TlScS2 (space group P63/mmc), (0001) surface; r²SCAN; surface energy: 0.2 J/m2
AsTe (space group Fm-3m), (210) surface; r2SCAN+rVV10; surface energy: 0.4 J/m2
Ti8Ga5N4 (space group P-6m2); GGA-PBEsol; bulk modulus: 161 GPa
Cs2C2O4 (space group Pbam), (201)-oriented surface; r2SCAN+rVV10; surface energy: 0.3 J/m2
ScRhB2 (space group Pnma); r²SCAN; computed band gap: 0.0 eV
ZrTi2C3 (space group P-3m1); r2SCAN+rVV10; magnetic moment: 0.0 μB/atom
BeAl2SiO6 (space group Pmna); r²SCAN; computed band gap: 6.7 eV
KZn4P3 (space group Cmcm), (010)-oriented surface; r²SCAN; ionization potential: 3.5 eV